{"formula": "orthorhombic ZnAuLa", "sg": "Pnma, No. 62", "xc": "r2SCAN meta-GGA", "density [g/cm³]": 9.74, "energy above competing phases [meV/atom]": -22, "cohesive energy [eV/atom]": 3.67, "states at Fermi level [per eV per atom]": 0.50}
{"formula": "orthorhombic AgKO2", "sg": "Cmcm, No. 63", "xc": "r2SCAN meta-GGA", "density [g/cm³]": 3.95, "energy above competing phases [meV/atom]": 9}
{"formula": "monoclinic S18Cl2", "sg": "C2, No. 5", "xc": "r2SCAN+D4", "density [g/cm³]": 1.94, "energy above competing phases [meV/atom]": 34}
{"formula": "hexagonal Mo2Cu2NaCl9", "sg": "P-6, No. 174", "xc": "r2SCAN meta-GGA", "density [g/cm³]": 3.31, "energy above competing phases [meV/atom]": 26, "cohesive energy [eV/atom]": 3.41}
{"formula": "Cu2SO4", "sg": "Fddd", "xc": "r2SCAN+D4", "density [g/cm³]": 4.32, "energy above competing phases [meV/atom]": 83, "expt.": "density 3.605 g/cm³"}
{"formula": "cubic ScY3H4", "sg": "Fm-3m, No. 225", "xc": "r2SCAN meta-GGA", "density [g/cm³]": 4.06, "cohesive energy [eV/atom]": 3.78, "states at Fermi level [per eV per atom]": 0.475}
{"formula": "tetragonal Tl2Cs2SI2", "sg": "I4/mmm, No. 139", "xc": "r2SCAN+rVV10", "density [g/cm³]": 4.80, "energy above competing phases [meV/atom]": 233, "cohesive energy [eV/atom]": 2.73}
{"formula": "tetragonal LuOF", "sg": "P4/nmm, No. 129", "xc": "r2SCAN meta-GGA", "density [g/cm³]": 8.84, "energy above competing phases [meV/atom]": 118}
{"formula": "monoclinic TaIrTe4", "sg": "C2/m, No. 12", "xc": "r2SCAN+rVV10", "density [g/cm³]": 9.07, "energy above competing phases [meV/atom]": -33, "cohesive energy [eV/atom]": 4.74, "states at Fermi level [per eV per atom]": 0.13}
{"formula": "monoclinic CoCa2Ge2", "sg": "C2/m, No. 12", "xc": "r2SCAN meta-GGA", "density [g/cm³]": 4.51, "energy above competing phases [meV/atom]": 78, "cohesive energy [eV/atom]": 3.86, "states at Fermi level [per eV per atom]": 0.32}
{"formula": "W2NiB2", "sg": "Immm", "xc": "DFT (PBE)", "density [g/cm³]": 14.28, "energy above competing phases [meV/atom]": -33, "cohesive energy [eV/atom]": 7.25, "states at Fermi level [per eV per atom]": 0.32}
{"formula": "rhombohedral CrKS2", "sg": "R-3m, No. 166", "xc": "DFT (PBE)", "density [g/cm³]": 3.12, "energy above competing phases [meV/atom]": -31, "cohesive energy [eV/atom]": 3.73}
{"formula": "tetragonal MnLiN2", "sg": "I-42d, No. 122", "xc": "r2SCAN meta-GGA", "density [g/cm³]": 3.50, "cohesive energy [eV/atom]": 4.00, "states at Fermi level [per eV per atom]": 0.24}
{"formula": "tetragonal BiCaCs", "sg": "P4/nmm, No. 129", "xc": "DFT (PBE)", "density [g/cm³]": 4.55, "cohesive energy [eV/atom]": 2.46}
{"formula": "hexagonal In3Au2PtLu3", "sg": "P-62m, No. 189", "xc": "r2SCAN meta-GGA", "density [g/cm³]": 12.59, "energy above competing phases [meV/atom]": -10, "cohesive energy [eV/atom]": 4.54, "states at Fermi level [per eV per atom]": 0.38}
{"formula": "Li2Mn2OS2", "sg": "I4/mmm", "xc": "r2SCAN+rVV10", "density [g/cm³]": 3.26, "cohesive energy [eV/atom]": 4.19}
{"formula": "tetragonal Cs2BaO4", "sg": "I-42d, No. 122", "xc": "r2SCAN meta-GGA", "density [g/cm³]": 4.79, "cohesive energy [eV/atom]": 3.61}
{"formula": "rhombohedral Sc2MgK2S5", "sg": "R3m, No. 160", "xc": "r2SCAN+rVV10", "density [g/cm³]": 2.63, "cohesive energy [eV/atom]": 4.71}
{"formula": "NpF4", "sg": "C2/m", "xc": "r2SCAN meta-GGA", "density [g/cm³]": 6.78, "cohesive energy [eV/atom]": 5.50, "expt.": "NpF4 (monoclinic, ZrF4 type, C2/c): density 6.8 g/cm³"}
{"formula": "tetragonal Co2LiSe2", "sg": "P4mm, No. 99", "xc": "r2SCAN meta-GGA", "density [g/cm³]": 5.23, "cohesive energy [eV/atom]": 3.72, "states at Fermi level [per eV per atom]": 0.566}
{"formula": "tetragonal CrSr2F6", "sg": "I4/mmm, No. 139", "xc": "r2SCAN+U", "density [g/cm³]": 4.28}
{"formula": "cubic BeV7", "sg": "Pm-3, No. 200", "xc": "DFT (PBE)", "density [g/cm³]": 5.85, "energy above competing phases [meV/atom]": 59, "cohesive energy [eV/atom]": 5.16, "states at Fermi level [per eV per atom]": 1.53}
{"formula": "BaSr4O5", "sg": "I4/mmm", "xc": "r2SCAN meta-GGA", "density [g/cm³]": 5.22, "energy above competing phases [meV/atom]": 26, "cohesive energy [eV/atom]": 5.25}
{"formula": "rhombohedral V3MnLi2O8", "sg": "R3, No. 146", "xc": "r2SCAN+U", "density [g/cm³]": 4.01, "energy above competing phases [meV/atom]": 42}
{"formula": "cubic Ga2Ni6C", "sg": "Fm-3m, No. 225", "xc": "r2SCAN+rVV10", "density [g/cm³]": 8.82, "energy above competing phases [meV/atom]": 16, "cohesive energy [eV/atom]": 5.04, "states at Fermi level [per eV per atom]": 0.75}
{"formula": "monoclinic CrCsP2S7", "sg": "C2, No. 5", "xc": "DFT (PBE)", "density [g/cm³]": 2.58, "energy above competing phases [meV/atom]": -18, "cohesive energy [eV/atom]": 3.61}
{"formula": "cubic TcTl2Cl6", "sg": "Fm-3m, No. 225", "xc": "r2SCAN meta-GGA", "density [g/cm³]": 4.96, "energy above competing phases [meV/atom]": -118, "cohesive energy [eV/atom]": 3.21}
{"formula": "orthorhombic Cd4CsSb3", "sg": "Cmcm, No. 63", "xc": "r2SCAN+rVV10", "density [g/cm³]": 6.25, "energy above competing phases [meV/atom]": -3, "cohesive energy [eV/atom]": 2.09}
{"formula": "orthorhombic AlAuCs2As2", "sg": "Ibam, No. 72", "xc": "r2SCAN meta-GGA", "density [g/cm³]": 5.55, "energy above competing phases [meV/atom]": 42, "cohesive energy [eV/atom]": 2.97}
{"formula": "tetragonal OsTa4SiB2", "sg": "I4/mcm, No. 140", "xc": "DFT (PBE)", "density [g/cm³]": 14.78, "energy above competing phases [meV/atom]": 35, "cohesive energy [eV/atom]": 7.88, "states at Fermi level [per eV per atom]": 0.42}
{"formula": "tetragonal MoMnO4", "sg": "I4_1/a, No. 88", "xc": "r2SCAN meta-GGA", "density [g/cm³]": 5.26, "energy above competing phases [meV/atom]": 51, "cohesive energy [eV/atom]": 5.48, "expt.": "MoMnO4 (α, C2/m): density 4.02 g/cm³"}
{"formula": "hexagonal V2ZrO7", "sg": "P6_3/mmc, No. 194", "xc": "r2SCAN+U", "density [g/cm³]": 2.55, "energy above competing phases [meV/atom]": -38, "expt.": "V2ZrO7 (cubic, Pa-3): density 3.0223 g/cm³ (ceramic, 300 K, XRD Rietveld refinement)"}